Q: What does GFN1-xTB (tight binding) give for Ge5SnSiC (Cm, monoclinic) (remark: doubtful: it includes the strain energy of another functional's geometry)?
A: The energy of mixing ΔE_mix (reference states: Ge5Si2C and Ge5Sn2C, both in space group Cmm2) is -20.83 meV/atom.